Simulation summary

Compound, Space group, Case, Theory, Remark, Surface energy γ [J m⁻²]
monoclinic CuFrAs, C2/m, "(010) slab, 8.3 Å slab", PET-MAD-S 1.6 (machine-learned potential), -, 0.69
monoclinic TaWAs3, C2/m, "(100) slab, 11.0 Å slab", r2SCAN+SOC, doubtful: it includes the strain energy of another functional's geometry, 0.66
KPF6, R-3, "(11-20) surface, 3.7 Å film", PET-MAD-S 1.6 (machine-learned potential), -, 0.14
hexagonal Ga3RuZr2, P63/mmc, "(10-10) slab, 4.5 Å slab", HSE, doubtful: it includes the strain energy of another functional's geometry, 1.69
monoclinic Cd4SSe3, C2/m, "(010) slab, 3.9 Å slab", GGA-PBEsol, -, 0.42
InAl2, P-3m1, "(11-20) surface, 6.0 Å film", PET-OMAD-S (machine-learned potential), -, 0.63
NbNi2Al5, I4/mmm, "(100) surface, 3.9 Å film", r²SCAN, -, 1.95
monoclinic NiLa2, C2/m, "(110) slab, 10.5 Å slab", HSE, doubtful: it includes the strain energy of another functional's geometry, 0.72